formula, space group, method, result
Br6Li2TlY, R3, r2SCAN+rVV10, in-plane (ab) hole effective mass 2.5 m₀; hole mass parallel to the c-axis 7.4 m₀
C11H23FeN2SSi2, P-1, r2SCAN+rVV10, effective hole mass parallel to a 14 m₀
BrCdIO2Pb2, Cm, r2SCAN+rVV10, valence-band hole effective mass at an angle of 9° to the reciprocal axis a* 0.74 m₀; effective mass of holes at 9° to the c-axis 1.8 m₀; mh* (∥ b) 2.1 m₀
Cl9CuMn2Tl3, C2/m, r2SCAN+U, effective mass of holes at an angle of 6° to [10−1] 0.75 m₀; effective mass of holes at an angle of 15° to [101] 2.2 m₀; mh* (∥ b) 4.8 m₀
Br3ClCs2Mg, Immm, r2SCAN+rVV10, mh* (∥ b) 4.2 m₀; effective hole mass parallel to a 12 m₀; hole mass parallel to the c-axis 15 m₀
FeH10C8O12, P-1, r2SCAN+U+rVV10, effective mass of holes at an angle of 11° to [10−1] 8.5 m₀
CoCu2O3, Pmmn, r2SCAN+U, effective hole mass parallel to a 0.56 m₀; mh* (∥ b) 6.1 m₀; hole mass parallel to the c-axis 14 m₀
InMn2O6Ta, R3, r2SCAN+U, in-plane (ab) hole effective mass 3.2 m₀; hole mass parallel to the c-axis 7.4 m₀
Li2Ni2O6Pt, C2/m, r2SCAN+U, mh* (∥ b) 1.8 m₀; effective mass of holes at an angle of 2° to [101] 1.9 m₀; effective mass of holes at an angle of 3° to [10−1] 5.4 m₀
BiHfO6Ta, P-31c, r²SCAN, in-plane (ab) hole effective mass 0.58 m₀; hole mass parallel to the c-axis 0.61 m₀
Cu2Mg11O13, C2/m, r²SCAN, mh* (∥ b) 2.8 m₀; effective hole mass along the ab-plane normal 17 m₀
C13H7Cl2FO2, P21, r2SCAN+rVV10, mh* (∥ b) 8.4 m₀
(NH4)2Pd(C2O4)2·2H2O, P21/c, r2SCAN+rVV10, hole mass parallel to the c-axis 5.7 m₀; mh* (∥ b) 20 m₀
K3NaTl4Br8, R-3m, r2SCAN+rVV10, in-plane (ab) hole effective mass 2.1 m₀; hole mass parallel to the c-axis 0.63 m₀
Y3NbO7, P-1, r²SCAN, hole mass mh at 17° off the b-axis 1.9 m₀; effective mass of holes at 12° to the c-axis 5.9 m₀; valence-band hole effective mass at an angle of 18° to the reciprocal axis a* 12 m₀
K2VS3, P-1, r2SCAN+rVV10, effective hole mass along a direction 3° from the a axis 2.7 m₀; effective mass of holes at an angle of 18° to [01−1] 18 m₀; effective mass of holes at an angle of 10° to [1−1−1] 25 m₀